Computed values

gamma-trisilicon tetranitride in Fd-3m, cubic by PBEsol → energy relative to the P31c phase 77.68 meV atom⁻¹